Calculated properties

Compound	Symmetry	System	Method	Result
AgBiClP	-	2D slab	r²SCAN	lowest optical phonon at the zone centre (negative if imaginary) 25.90 cm⁻¹
GeLi₂S₄Sr	I4̄2m	+1.6% biaxial strain in the (001) plane, other dimensions held	LDA	lowest optical phonon at the zone centre (negative if imaginary) 103.2 cm⁻¹; mean electronic relative permittivity 5.239; long-wavelength refractive index (mean over directions) 2.289